{"formula": "Co3PdNi", "sg": "Cmcm", "case": "(001) surface plane, 8.1 Å film", "xc": "DFT-PBEsol", "surface energy [J/m^2]": 2.14}
{"formula": "Nb2Ti3C5", "sg": "C2/m", "case": "(100) surface plane, 8.9 Å film", "xc": "DFT (r2SCAN)", "surface energy [J/m^2]": 3.87}
{"formula": "ordered In0.5Al0.5Se", "sg": "I4/mcm", "case": "(100) surface plane, 4.1 Å film", "xc": "DFT-PBEsol", "surface energy [J/m^2]": 0.29}
{"formula": "Mg3YSc3", "sg": "P63/m", "case": "(0001) surface plane, 7.8 Å film", "xc": "HSE03", "remark": "doubtful: it includes the strain energy of another functional's geometry", "surface energy [J/m^2]": 1.06}
{"formula": "Ba3Ag4Sn2", "sg": "C2/m", "case": "(010) surface plane, 9.6 Å film", "xc": "HISS", "remark": "doubtful: it includes the strain energy of another functional's geometry", "surface energy [J/m^2]": 0.61}
{"formula": "SrCuInSe3", "sg": "P21/m", "case": "(010) surface plane, 10.1 Å film", "xc": "HISS+SOC", "remark": "doubtful: it includes the strain energy of another functional's geometry", "surface energy [J/m^2]": 0.43}
{"formula": "La2CoRhO6", "sg": "R-3", "case": "(11-20) surface, 11.2 Å film", "xc": "r2SCAN+rVV10", "remark": "doubtful: it includes the strain energy of another functional's geometry", "surface energy [J/m^2]": 1.42}
{"formula": "NaLi2Sb", "sg": "Fm-3m", "case": "(110) surface, 12.0 Å film", "xc": "DFT (r2SCAN)", "surface energy [J/m^2]": 0.55}
{"formula": "Co2Pt2Ni3", "sg": "R-3m", "case": "(11-20) surface, 3.9 Å film", "xc": "EAM (force field)", "surface energy [J/m^2]": 2.48}
{"formula": "W3RuIr2", "sg": "P4/mmm", "case": "(101) surface, 8.0 Å film", "xc": "HSE12s", "remark": "doubtful: it includes the strain energy of another functional's geometry", "surface energy [J/m^2]": 3.62}
{"formula": "CdAs2 (cadmium diarsenide)", "sg": "Pna21", "case": "(010) surface plane, 8.5 Å film", "xc": "hybrid DFT (HSE06)", "remark": "doubtful: it includes the strain energy of another functional's geometry", "surface energy [J/m^2]": 0.74}
{"formula": "MgHg2Se3", "sg": "Imm2", "case": "(010) surface plane, 12.9 Å film", "xc": "DFT (r2SCAN)", "surface energy [J/m^2]": 0.20}
{"formula": "WCuAl", "sg": "P3112", "case": "(0001) surface plane, 4.2 Å film", "xc": "DFT (LDA)", "remark": "doubtful: it includes the strain energy of another functional's geometry", "surface energy [J/m^2]": 2.14}
{"formula": "Pt4B", "sg": "R-3m", "case": "(0001) surface plane, 15.8 Å film", "xc": "DFT-PBEsol", "surface energy [J/m^2]": 1.49}
{"formula": "KNa2Sb", "sg": "Fm-3m", "case": "(110) surface plane, 13.6 Å film", "xc": "vdW-DF-cx", "remark": "doubtful: it includes the strain energy of another functional's geometry", "surface energy [J/m^2]": 0.52}
{"formula": "SrZn2Al5", "sg": "Immm", "case": "(100) surface, 10.4 Å film", "xc": "r2SCAN+D4", "surface energy [J/m^2]": 0.88}
{"formula": "BaPt3", "sg": "R-3m", "case": "(10-10) surface plane, 7.9 Å film", "xc": "DFT (LDA)", "remark": "doubtful: it includes the strain energy of another functional's geometry", "surface energy [J/m^2]": 1.90}
{"formula": "Co4Pd3", "sg": "Immm", "case": "(110) surface, 10.5 Å film", "xc": "DFT-PBEsol", "surface energy [J/m^2]": 1.90}
{"formula": "Sc6TaO12", "sg": "R-3", "case": "(10-11) surface plane, 11.8 Å film", "xc": "hybrid DFT (HSE06)", "remark": "doubtful: it includes the strain energy of another functional's geometry", "surface energy [J/m^2]": 1.16}
{"formula": "Co2Pt3Ni", "sg": "P-3m1", "case": "(0001) surface plane, 6.4 Å film", "xc": "PET-OMat-S (machine-learned potential)", "surface energy [J/m^2]": 1.22}
{"formula": "Sc3Rh2", "sg": "P-3m1", "case": "(0001) surface plane, 16.6 Å film", "xc": "PET-OMat-S (machine-learned potential)", "surface energy [J/m^2]": 0.87}
{"formula": "ScZrTiAl", "sg": "P4/nmm", "case": "(100) surface plane, 4.2 Å film", "xc": "hybrid DFT (HSE06)", "remark": "doubtful: it includes the strain energy of another functional's geometry", "surface energy [J/m^2]": 1.46}
{"formula": "BaCu2Sb2Se6", "sg": "P-1", "case": "(010) surface plane, 6.8 Å film", "xc": "DFT (r2SCAN)", "surface energy [J/m^2]": 0.08}
{"formula": "Ba2As", "sg": "I4/mmm", "case": "(100) surface plane, 4.9 Å film", "xc": "optB88-vdW", "remark": "doubtful: it includes the strain energy of another functional's geometry", "surface energy [J/m^2]": 0.31}
{"formula": "Ir6Al2B", "sg": "Fm-3m", "case": "(111) surface, 4.5 Å film", "xc": "DFT-PBEsol", "surface energy [J/m^2]": 2.58}
{"formula": "Hf2Co3Si4", "sg": "P21/c", "case": "(001) surface plane, 7.2 Å film", "xc": "DFT-PBEsol", "surface energy [J/m^2]": 2.52}
{"formula": "Ca2LaZn2Ga2", "sg": "R-3m", "case": "(11-20) surface, 6.6 Å film", "xc": "DFT-PBEsol", "surface energy [J/m^2]": 1.03}
{"formula": "Ni3Ga2Al", "sg": "P4/mmm", "case": "(110) surface plane, 6.1 Å film", "xc": "hybrid DFT (HSE06)", "remark": "doubtful: it includes the strain energy of another functional's geometry", "surface energy [J/m^2]": 1.44}
{"formula": "Mg2Ga", "sg": "P-62m", "case": "(10-10) surface, 14.0 Å film", "xc": "vdW-DF2", "remark": "doubtful: it includes the strain energy of another functional's geometry", "surface energy [J/m^2]": 0.49}
{"formula": "L12 YbTl3", "case": "(111) surface plane, 5.4 Å film", "xc": "hybrid DFT (HSE06)", "remark": "doubtful: it includes the strain energy of another functional's geometry", "surface energy [J/m^2]": 0.42}
{"formula": "Pb2SnSTe2", "sg": "P3m1", "case": "(11-20) surface plane, 4.4 Å film", "xc": "r2SCAN+rVV10+SOC", "surface energy [J/m^2]": 0.28}
{"formula": "Co (cobalt)", "sg": "P6/mmm", "case": "(10-10) surface plane, 11.2 Å film", "xc": "DFT-PBEsol", "surface energy [J/m^2]": 2.60, "experiment": "Co (phase not stated): mean surface energy = 1.95 J/m² (at melting point)"}